| compound | symmetry | system | theory | remark | result |
|---|---|---|---|---|---|
| Cu7Al | Fm-3m | neutral antisite Al on the Cu sublattice (next to 2 Al and 10 Cu), 32-atom host supercell | MS-B86bl | - | density of states within about 0.4 eV of the Fermi energy 0.296 states/eV per atom |
| NiAs-type AlP | P63/mmc | - | hybrid DFT (HSE06) | - | density of states within about 0.4 eV of the Fermi energy 0.124 states/eV per atom |
| Ba2TiNbO6 | Fm-3m | - | r2SCAN+rVV10+SOC | - | density of states within about 0.4 eV of the Fermi energy 0.224 states/eV per atom |
| Hf2TiNi | P4/mmm | - | OFR2 | - | density of states within about 0.4 eV of the Fermi energy 1.109 states/eV per atom |
| Ta12RhAuSb2 | Pmm2 | - | DFT-PBEsol | - | density of states within about 0.4 eV of the Fermi energy 0.825 states/eV per atom; ΔH_mix relative to Ta6RhSb (P-4m2) and Ta6AuSb (P-4m2) -1.798 meV/atom |
| NbW3Se6Te2 | P3m1 | Sb substituting for Te (site 1 of 2), on 1 of 8 sublattice sites | DFT (LDA) | - | density of states within about 0.4 eV of the Fermi energy 0.371 states/eV per atom |
| La4SnSe3 | I4/mmm | Sb substituting for Sn, on 1 of 4 sublattice sites | DFT (r2SCAN) | - | density of states within about 0.4 eV of the Fermi energy 0.497 states/eV per atom |
| W2Sn2S7Se | Cm | neutral S vacancy (site 5 of 5), 36-atom cell | DFT (r2SCAN) | - | density of states within about 0.4 eV of the Fermi energy 0.257 states/eV per atom |
| VPd14Ga | P4/mmm | neutral Pd vacancy (site 5 of 5), 32-atom cell | DFT-PBEsol | - | density of states within about 0.4 eV of the Fermi energy 1.084 states/eV per atom |
| Co3CdN | Pm-3m | - | DFT (r2SCAN) | - | density of states within about 0.4 eV of the Fermi energy 0.710 states/eV per atom; DOS spin polarization near EF -68.65 %; largest atomic spin magnetic moment 1.278 μ_B |
| Ta2WSe4Te2 | P3m1 | As substituting for Se (site 2 of 4), 1 in 16 | DFT (LDA) | doubtful: the cell's symmetry or starting geometry may have kept it from a lower structure | density of states within about 0.4 eV of the Fermi energy 0.598 states/eV per atom |
| HfAuCu4 | F-43m | - | hybrid DFT (HSE06) | - | density of states within about 0.4 eV of the Fermi energy 0.342 states/eV per atom |